monoclinic Ni₄PdFe (C2/m), (110) facet, slab thickness = 9.6 Å | PBEsol | D(E) averaged from about 0.2 eV below to about 0.2 eV above E_F: 1.176 states/eV per atom | near-E_F spin polarization: -70.83 % | maximum local spin moment: 2.950 μ_B
SrTiSn3 (P63/mmc), (11-20) surface, 6.9 Å film | HISS | D(E) averaged from about 0.2 eV below to about 0.2 eV above E_F: 0.459 states/eV per atom
Sc3Se2S (Immm), (001) surface, 22.8 Å film | r2SCAN | D(E) averaged from about 0.2 eV below to about 0.2 eV above E_F: 0.493 states/eV per atom
orthorhombic Al₂NiSc (Cmcm), (001) facet, slab thickness = 16.6 Å | GAM | D(E) averaged from about 0.2 eV below to about 0.2 eV above E_F: 0.623 states/eV per atom
Ba2Pt4InSn (P-3m1) | HSE12 (remark: doubtful) | D(E) averaged from about 0.2 eV below to about 0.2 eV above E_F: 0.380 states/eV per atom
hexagonal Rh₂La (P6₃/mmc), (101̄0) facet, slab thickness = 4.6 Å | r²SCAN+SOC | D(E) averaged from about 0.2 eV below to about 0.2 eV above E_F: 1.251 states/eV per atom
MgSc3In (Cmcm), (110) surface, 9.1 Å film | r2SCAN | D(E) averaged from about 0.2 eV below to about 0.2 eV above E_F: 1.398 states/eV per atom
tetragonal Nb₅Ta₂ (I4/mmm), (110) facet, slab thickness = 9.3 Å | HSE06 | D(E) averaged from about 0.2 eV below to about 0.2 eV above E_F: 1.032 states/eV per atom
Ni2MnGa (I4/mmm) | r2SCAN | D(E) averaged from about 0.2 eV below to about 0.2 eV above E_F: 0.378 states/eV per atom | average Fermi velocity: 6.281 10⁵ m/s | near-E_F spin polarization: 0.72 % | maximum local spin moment: 3.592 μ_B; vs measured: Ni2MnGa (L2_1 austenite, Fm-3m): ordered moment = 3.84 μB (for Mn, neutron diffraction)
orthorhombic Ag₃Au₂ (Immm), (001) facet, slab thickness = 21.5 Å | r2SCAN | D(E) averaged from about 0.2 eV below to about 0.2 eV above E_F: 0.250 states/eV per atom
orthorhombic ZnPt₅Sc₂ (Pbam), (100) facet, slab thickness = 8.3 Å | HSE06 | D(E) averaged from about 0.2 eV below to about 0.2 eV above E_F: 0.273 states/eV per atom
monoclinic InCuPd₄ (C2/m) | r²SCAN+rVV10 | D(E) averaged from about 0.2 eV below to about 0.2 eV above E_F: 0.381 states/eV per atom